Computed values

Calculations on Mg2 S2 Te1 Zn1 (Cmc21, No. 36) with r2SCAN meta-GGA yield a volume of 24.6 A^3/atom.

With DFT (PBEsol), we obtain for Co3 Ti5 (P4/mmm, No. 123) (under 6 GPa pressure) a net spin moment of 0.04 μB per atom.

Calculations on O6 Ru1 Sc1 Sr2 (P4/mmm, No. 123) with SevenNet-0 (machine-learned potential) yield a frequency of the lowest Γ-point optical mode (negative values denote imaginary frequencies) of -104.3 cm^-1.

With HSE06 hybrid DFT, we obtain for Au1 La2 Li1 O2 Te2 (P-4m2, No. 115) (lattice parameters set to LiLa2AuO2Se2 values) a calculated E_g of 2.22 eV.

Calculations on C13H12N2O2 (P-1) (+2.4% biaxial strain in the (001) plane) with RS-DDH yield a calculated E_g^dir of 5.526 eV.

With HSE06 hybrid DFT, we obtain for Co2 Sc3 Zn1 (P4/mmm, No. 123) (antiferromagnetic order between adjacent (110) planes) a calculated E_g of 0.00 eV.

Calculations on C8H10N2 (P21/c) (at 2 GPa) with r²SCAN+D3(BJ) (remark: doubtful) yield a volume change of -10.35 %.

With MACE-MPA-0 (machine-learned potential), we obtain for Hf2TiNi4Ge4 (Immm) (+1.6% uniaxial strain along [010]) an elastic strain energy of 1.730 meV per atom and a uniaxial stress σ (positive in tension) of 2.348 GPa.

Calculations on In4AlN4As (R3m) (+1.2% uniaxial strain along [0001]) with PET-OMat-S (machine-learned potential) yield a volume of 17.0 A^3/atom.

With r2SCAN meta-GGA, we obtain for Hg2 S2 Sn1 Te1 (I4/mmm, No. 139) (under 4.5 GPa pressure) a volume change of -7.018 %.

With MS-B86bl, we obtain for V2Rh3Pt (Cmmm) (+1.5% shear strain between [010] and [001]) an average DOS within approximately ±0.2 eV of the Fermi level of 0.920 states/eV per atom.

With WC, we obtain for Cs1 F6 Ru1 Tl1 (F-43m, No. 216) (remark: doubtful: the average over energy may be far from the value at the Fermi level itself, and can even change the other way) an average DOS within approximately ±0.2 eV of the Fermi level of 0.906 states/eV per atom.